ordered SnS0.5Se0.5 [Pmm2, no. 25] by revPBE -> E_f -0.43 eV per atom
Sn2HfBa3O9 [P4/mmm, no. 123] by SevenNet-l3i5 (machine-learned potential) -> E_f -2.59 eV per atom
NiAgW2 [Pmmm, no. 47] by r2SCAN -> E_f 0.54 eV per atom
CuMgO2 [P3m1, no. 156], P3m1 site ordering, fraction of unlike pairs = 38% by LDA (remark: doubtful) -> E_f -1.83 eV per atom
Ga3Al3P2As4 [Cm, no. 8] by PBEsol -> E_f -0.40 eV per atom
SbGa4AlN6 [P3m1, no. 156] by PET-MAD-S 1.6 (machine-learned potential) -> E_f -0.52 eV per atom
VSiC2 [R3m, no. 160] by PET-MAD-S 1.6 (machine-learned potential) -> E_f -0.08 eV per atom
InLiO2 [P4/mmm, no. 123] by vdW-DF2 -> E_f -1.55 eV per atom
NaAsTe2 [P4/mbm] by PBEsol -> E_f -0.13 eV per atom
ZrTi3Si2Ge2 [Pm] by PET-OMAD-S (machine-learned potential) -> E_f -0.80 eV per atom
Ru4Nb2TaTi [Amm2, no. 38] by r2SCAN (remark: doubtful: it includes the strain energy of another functional's geometry) -> E_f -0.39 eV per atom
ZrTiO4 [Pmmn] by r2SCAN -> E_f -3.46 eV per atom; vs lab value: ZrTiO4 (Pbcn): formation enthalpy -2024.1 kJ/mol (298 K)
In8MnLu2 [P4/mmm, no. 123] by PBE -> E_f -0.20 eV per atom
P2V2O7 [P21/c] by PBE+U -> E_f -2.60 eV per atom
InZnScC2 [P-4m2, no. 115] by PBEsol -> E_f 0.54 eV per atom
In2NP [P-6m2] by PBE+D3(BJ) -> E_f 0.72 eV per atom